DFT results

[r²SCAN+rVV10] one Mn atom on free-standing graphene with a divacancy whose 4 rim atoms are alternately substituted by N and O (remark: not checked against measurements; leaving the opening costs more): barrier to pass through the sheet from where it lands = 0.24 eV
[rev-vdW-DF2] cyclo[CH(SiI3)CHCHCHCH](ads) on RhSi(011) (Si-terminated, MnP prototype, b < a < c) (remark: this method missed its lab check): adsorption energy (negative if bound) = -1.91 eV, formation energy (against HI(g), SiH4(g), CH4(g) and H2(g)) = 1.90 eV
[r2SCAN] corundum (Al2O3), nitrogen-for-oxygen substitution (N_O), charge -1, C2 symmetry, atom: the defect's N, with 4 Al as neighbours: on-site force constant (stiffest axis, with all other atoms held) = 38.5 eV/Å², on-site force constant (middle axis, with all other atoms held) = 31.0 eV/Å², on-site force constant (softest axis, with all other atoms held) = 16.6 eV/Å²
[PBEsol] perovskite BaZrO3, (110) film at 0% biaxial strain, space group P-1, pseudocubic axes a ≤ b, single domain at 0 K and fixed strain (remark: not checked against measurements; its symmetry isn't settled): permittivity between fields of ±1 MV/cm (normal to the film) = 54.9, polarization induced by 1 MV/cm (normal to the film) = 4.77 μC/cm², energy density stored at 1 MV/cm (normal to the film) = 2.40 J/cm³
[HSE06] C (Fd-3m), vacancy-assisted diffusion of substitutional tin on carbon sites, path: the lowest for long-range travel, charge -2 (remark: depends on the cell's size; the same calculation in r2SCAN missed its lab check): migration volume (positive if pressure raises the barrier) = 5.7 Å³, slope of the migration barrier with tensile biaxial strain in the (001) plane (minimum over orientations) = -501 meV/%, slope of the migration barrier with tensile biaxial strain in the (001) plane (maximum over orientations) = 115 meV/%, slope of the migration barrier with tensile strain under uniaxial stress along [110] (minimum over orientations) = -248 meV/%, slope of the migration barrier with tensile strain under uniaxial stress along [110] (maximum over orientations) = 352 meV/%
[CCSD(T) with measured sublimation enthalpies] reaction Ru(tmm)(CO)3(g) + 11 H2O(g) → Ru(s) + 7 CO2(g) + 14 H2(g), tmm: trimethylenemethane: reaction enthalpy at 298 K = 3.52 eV
[r²SCAN+rVV10//PBE0-D3(BJ)] gas-phase reaction Rh(Me-amd)(CO)2 → Rh(Me-amd)(CO) + CO, Me-amd: N,N'-dimethylacetamidinate (remark: not checked against measurements): reaction enthalpy at 298 K = 244.0 kJ/mol
[RPBE on r²SCAN+rVV10 geometries] single Li adatom on freestanding graphene with one C vacancy, lattice expanded 6% in both in-plane directions (remark: not checked against measurements; leaving the opening costs more): barrier to pass through the sheet from where it lands = 1.23 eV
[r²SCAN ΔSCF on r²SCAN+rVV10 geometries] bare Si(100), with buckled dimers (p(2×2)), N atom (bonded to 2 C and Sn; N-C 1.44 to 1.46 Å, N-Sn 2.06 Å; one of 2 alike) of intact adsorbed Sn(NMe2)4, coverage 0.85 per nm² (remark: not checked against measurements; at best metastable, as a reacted form is lower): core-level N 1s binding-energy shift (relative to N bonded to 2 C and Sn in gaseous Sn(NMe2)4) = -0.32 eV, initial-state part of the N 1s shift (relative to N bonded to 2 C and Sn in gaseous Sn(NMe2)4) = 1.69 eV, final-state (screening) part of the N 1s shift (relative to N bonded to 2 C and Sn in gaseous Sn(NMe2)4) = -2.01 eV
[RPBE//rev-vdW-DF2] SiCl3I* decomposition to SiCl2I* + Cl* on the Si termination of C49-TiSi2(021) in the a < c < b cell setting (remark: the reactant is unbound in this method, so this means little): activation barrier from the adsorbed reactant = 0.89 eV
[r²SCAN-D4//ωB97X-D3(BJ)] the gas-phase dissociation B(SiH3)Cl2 → BCl2 + SiH3 (remark: not checked against measurements): bond dissociation energy at 0 K = 3.35 eV
[LAK on r²SCAN geometries] amorphous In-Ga-Zn oxide (In:Ga:Zn = 4:2:3), O atom (bonded to 2 In and 1 Zn at 1.94 to 2.06 Å), defect-free, quenched sample 5 (remark: such values missed their lab check; a learned potential made the glass; the sign means little, as η is near 1): quadrupole coupling C_Q of ¹⁷O = -5.07 MHz
[r²SCAN ΔSCF on HSE06 geometries] bilayer of a-HfO2 on top of a-InGa3Zn2O8, In atom (bonded to 4 O at 2.06 to 2.49 Å and 1 N at 2.17 Å; bonded to the added N; 6.0 Å into the amorphous InGa3Zn2O8 from the interface) at an O vacancy with added N (charge 0; spin moment 1 μB; 6.4 Å into the amorphous InGa3Zn2O8 from the interface) in a stack (remark: atoms' shifts narrowly missed their lab check; one small model of the interface; the mean of any spin-split line): core-level In 3d binding-energy shift (relative to the mean line inside the amorphous InGa3Zn2O8 without the defect) = 0.00 eV
[PBE0-D3(BJ)//ωB97X-D3(BJ)] the gas-phase dissociation IrF3Cl → IrF2Cl + F (remark: not checked against measurements): bond dissociation energy at 0 K = 3.48 eV
[transition-state theory on ωB97M-V//r²SCAN+rVV10] amorphous Si3N4 surface with 4.3 NH2 nm⁻² and 4.3 NH nm⁻², reaction N-H* + Hf(NEtMe)4 → N-Hf(NEtMe)3* + HNEtMe (Hf(NEtMe)4 = tetrakis(ethylmethylamido)hafnium) at a full inhibitor layer of acetic acid (bound by AcOH + NH2* → C2H3O2* + NH3; 4.3 per nm²), less one molecule per cell,, A = 1.16 nm², P = 10 Pa (remark: not checked against measurements; its edge-sharing tetrahedra may be unusually reactive; one patch of a glass that a learned potential made; the slab has a lower form; with estimated vibrations): log10 of the reverse rate constant in s⁻¹ (250 °C) = 9.0, log10 of the reaction probability per collision (250 °C) = -9.9
[r2SCAN] NbRh (P2/m) (remark: the lattice has imaginary phonons at 295 K in one or more functionals): lattice constant a = 4.867 Å, lattice constant b = 2.8379 Å, lattice constant c = 7.0245 Å